Simulation summary

We ran r²SCAN with HSE06 band edges on interstitial H in DyBi2O4I (P4/mmm) (in the growth that favours it most) (remark: further charges may be stable) and found that its defect formation energy of the +1 charge state for EF at the valence band edge is -0.46 eV and its defect formation energy of the -1 charge state for EF at the valence band edge is 3.86 eV.
When the (011) surface of Co4GaAl3 (Pmmm) (ending in CoAl over CoAl and CoGa) is calculated with r²SCAN, the work function Φ is 4.2 eV.
We ran r²SCAN+rVV10 with HSE06 band edges on substitutional Pr on the Cd site in Cu2CdSnTeSe3 (Cm) (at the chemical potential limit most favorable to the defect) and found that its defect formation energy of the +1 charge state for EF at the valence band edge is 1.07 eV, its defect formation energy of the 0 charge state for EF at the valence band edge is 1.66 eV and its defect formation energy of the -1 charge state for EF at the valence band edge is 2.96 eV.
When Bi(N3)3 (P-1) is calculated with r²SCAN+rVV10, the rigid-layer exfoliation energy is 30.8 meV Å⁻², the center-to-center distance between adjacent layers in the bulk is 6.63 Å and the d_min (interlayer, atom to atom) is 2.85 Å.
When the ZnFeAlO4(0 0 1) surface (Imma) (outermost layer half a plane of Al2O4, subsurface Zn, from the bulk band edges) is calculated with r²SCAN+U, the electron affinity (EA) is 6.3 eV.
We ran HSE06 on the Zn–P complex (Zn_In–P_In) in InP and found that its (0/+1) CTL above the VBM is 1.22 eV, its (0/+1) CTL below the CBM is 0.13 eV, its (-1/0) CTL above the VBM is 1.34 eV and its (-1/0) CTL below the CBM is 0.01 eV.
When the H–Ca complex (H_i–Ca_Hf) in m-HfO2 is calculated with HSE06, the (-3/-1) CTL above the VBM is 4.59 eV and the (-3/-1) CTL below the CBM is 1.10 eV.
When Eu on Sm's site in SmBO3 (P-1) (site 2i at 0.44 0.22 0.81) is calculated with r²SCAN with HSE06 band edges, the N_unpaired (excluding 4f, q = 0) is 6, the N_unpaired (excluding 4f, q = -1) is 7 and the N_unpaired (excluding 4f, q = -2) is 8.
When the N–Mg complex (N_O–Mg_Zr) in monoclinic ZrO2 (P2_1/c) is calculated with r²SCAN (remark: Mg_Zr–N_O(+5) has rearranged away from the named sites; Mg_Zr–N_O(+5) may not be converged), the (+3/+5) CTL above the VBM is 0.24 eV.
When the enargite Cu3AsS4(0 1 0) surface (outermost layer CuAsS2, subsurface Cu2S2, from the bulk band edges) is calculated with r²SCAN, the electron affinity (EA) is 5.4 eV.
When interstitial Rb in RbHfF5 (Cmce) is calculated with DD-RSH-CAM (remark: further charges may be stable), the (0/+1) CTL above the VBM is 11.17 eV and the (0/+1) CTL below the CBM is 2.02 eV.
We ran r²SCAN with HSE06 band edges on ordered Hf0.75Zr0.25O2 (P1) (remark: only lower bounds) and found that its p-type limit of EF − EV is 0.97 eV and its EC − EF at the n-type dopability limit is 0.26 eV.
We ran r²SCAN on a randomly mixed alloy of BaSn0.2Zr0.8(PO4)2 (C2/m) and found that its average first-neighbour Sn–O interatomic distance is 2.04 Å and its average first-neighbour Zr–O interatomic distance is 2.08 Å.
When interstitial S in PbFCl-type NdSF is calculated with HSE06 (remark: further charges may be stable; 4f levels left out), the (0/+2) CTL above the VBM is 0.64 eV and the (0/+2) CTL below the CBM is 1.52 eV.
When the CaNi2Al8(1 1 0) surface (Pbam) (outermost layer Al, subsurface Al (out of 3 Al) and Al) is calculated with r²SCAN, the work function Φ is 4.1 eV.
We ran r²SCAN on the Fe5Ir(0 1 0) surface (Cmmm) (outermost layer 2 Fe, subsurface FeIr) and found that its work function Φ is 3.6 eV.
We ran r²SCAN with HSE06 band edges on substitutional Ge on the P site in BaP10 (Cmc2_1) (Wyck. 4a, frac. coords. 0 0.41 0.22) and found that its photoluminescence linewidth at room temperature for recombination of a conduction-band electron with the defect in charge state 0 is 0.32 eV.
When a Mg vacancy defect in ordered MgTe0.25Se0.75 (R3m) (Wyck. 3a, frac. coords. 0 0 0) is calculated with r²SCAN+rVV10 with HSE06 band edges (remark: further charges may be stable), the N_unpaired (q = -1) is 1 and the N_unpaired (q = -2) is 0.00.
We ran r²SCAN on the CaSc3Rh4(10-11) surface (R-3m) (outermost layer half a plane of Ca, subsurface Rh) and found that its surface energy is 1.7 J m-2.
When a Zn antisite on the W site in Zn2WO4 (C2/c) is calculated with r²SCAN with HSE06 band edges (remark: further charges may be stable), the (-2/0) CTL above the VBM is 1.21 eV and the (-2/0) CTL below the CBM is 0.66 eV.
When the BiZrO4(0 0 1) surface (P-1) (outermost layer O, subsurface BiO) is calculated with r²SCAN, the surface energy is 0.9 J m-2.
When an O vacancy defect in BaZn2O3 (Immm) (4j site at (0.5, 0, 0.21)) is calculated with r²SCAN with HSE06 band edges (remark: further charges may be stable), the zero-phonon line energy E_ZPL for capture of a hole by the defect with charge 0 is 2.27 eV, the reorganisation energy λ for hole capture by a centre of charge 0 is 1.12 eV, the average vibrational quantum for hole capture by a center of charge 0 is 35 meV, the lower bound on the HR factor for hole capture at charge 0 is 31.9, the classical nonradiative hole-trapping barrier (defect charge 0 before capture) is 0.29 eV and the free-to-bound emission peak (radiative hole capture, initial q = 0) is 1.15 eV.
We ran r²SCAN on the perovskite CsCdF3(2 1 0) surface (outermost layer F (out of CsF), subsurface CdF (out of CdF2) and CsF, from the bulk band edges) and found that its ionisation energy is 7.8 eV.
When the (010) surface of Zr3InN (Cmcm) (ending in half a plane of In over 2 Zr) is calculated with r²SCAN, the work function Φ is 4.8 eV.
We ran HSE06 on the (101) surface of chalcopyrite AgGaSe2 (I-42d) (ending in Ag over Se, from the bulk band edges) and found that its electron affinity (EA) is 4.3 eV.
When the (110) surface of Y7In3N2 (Cmmm) (ending in half a plane of Y over YN, Y and In) is calculated with r²SCAN, the surface energy is 1.2 J m-2.
We ran r²SCAN on the ZrCu4Ag(1 1 0) surface (F-43m) (outermost layer 2 Cu, subsurface ZrCu2Ag) and found that its work function Φ is 4.5 eV.
We ran r²SCAN+rVV10 on BaSrAu (P3m1) and found that its magnetic moment per atom is 0.1 μ_B/atom.
When the ordered Mg0.25Zn0.75F2(0 1 0) surface (Cm) (outermost layer MgZn3F8, subsurface MgZn3F8, from the bulk band edges) is calculated with r²SCAN, the electron affinity (EA) is 3.2 eV.
We ran r²SCAN+rVV10 with HSE06 band edges on 1T-PtS2 (P-3m1) and found that its p-type limit of EF − EV is -1.30 eV and its EC − EF at the n-type dopability limit is -0.82 eV.
We ran HSE06 on substitutional N on the S site in Er2HfS5 (Pnma) (8d site (0.1, 0.04, 0.66)) (remark: further charges may be stable; 4f levels left out) and found that its (-1/+1) CTL above the VBM is 0.60 eV and its (-1/+1) CTL below the CBM is 1.48 eV.
When the BiCr3(BO3)4(10-11) surface (R32) (outermost layer O, subsurface O and B, from the bulk band edges) is calculated with HSE06, the ionisation energy is 7.2 eV.